2H-SiGe; WC; energy per atom referenced to the R3̄m structure 17.35 meV per atom
cadmium dichloride (CdCl₂) (P4̄m2); LDA (remark: doubtful: it relaxed to a cell whose proportions differ from the given one's by over 8%); energy per atom referenced to the R3̄m structure 162.1 meV per atom
magnesium dioxide (MgO₂) (P4₂/mnm); LAK (remark: doubtful: it includes the strain energy of another functional's geometry); energy per atom referenced to the R3̄m structure 893.3 meV per atom
ScHO₂ (Cmc2₁); rev-vdW-DF2; energy per atom referenced to the R3̄m structure -49.96 meV per atom